DFT results

With B3LYP-D4/C-PCM with no outer waters, we obtain for [Ni(C₃H₄N₂)₃(H₂O)₃]²⁺(aq) (octahedral, triplet, ligand bound by 3 ring N, protonated at ring N ×3; ligand, in any protonation state: imidazole) a harmonic frequency of the highest-energy normal mode of 3832 1/cm.
With B3LYP-D4/C-PCM with no outer waters, we obtain for aqueous [ReO3(H2PO4)(H2O)2] (distorted octahedral, singlet, ligand bound by 1 phosphoryl O, protonated at phosphoryl O ×2; ligand, in any protonation state: phosphate) a harmonic frequency of the highest-energy normal mode of 3778 1/cm.
Calculations on [Ge(C₂H₄O₂)(OH)(H₂O)]+ (solvent: water) (distorted trigonal pyramidal, singlet, ligand bound by 1 carboxyl O, protonated at carboxyl O; ligand, in any protonation state: acetate) with B3LYP-D4/C-PCM with no outer waters yield a harmonic frequency of the highest-energy normal mode of 3771 1/cm.
With B3LYP-D4/C-PCM with no outer waters, we obtain for [Sc(C₁₀H₁₂N₂O₈)(H₂O)]⁻ in aqueous solution (distorted pentagonal bipyramidal, singlet, ligand bound by 2 amine N and 4 carboxyl O; ligand, in any protonation state: ethylenediaminetetraacetate) a harmonic frequency of the highest-energy normal mode of 3846 1/cm.
With B3LYP-D4/C-PCM with no outer waters, we obtain for [Ge(C₆H₅O)(OH)₃(H₂O)]⁰(aq) (trigonal bipyramidal, singlet, ligand bound by 1 phenolic O; ligand, in any protonation state: phenolate) a harmonic frequency of the highest-energy normal mode of 3813 1/cm.
With B3LYP-D4/C-PCM with no outer waters, we obtain for [Sr(C₂H₄NO₂)(OH)(H₂O)₆]⁰(aq) (distorted dodecahedral, singlet, ligand bound by 1 carboxyl O; ligand, in any protonation state: glycinate) a harmonic frequency of the highest-energy normal mode of 3848 1/cm.
With B3LYP-D4/C-PCM with no outer waters, we obtain for [Zn(C₄H₁₃N₃)(H₂O)₃]²⁺(aq) (octahedral, singlet, ligand bound by 3 amine N; ligand, in any protonation state: diethylenetriamine) a harmonic frequency of the highest-energy normal mode of 3840 1/cm.
With B3LYP-D4/C-PCM with no outer waters, we obtain for [In(C₅H₈NO₂)(H₂O)₄]²⁺(aq) (octahedral, singlet, ligand bound by 1 amine N and 1 carboxyl O; ligand, in any protonation state: L-prolinate) a harmonic frequency of the highest-energy normal mode of 3800 1/cm.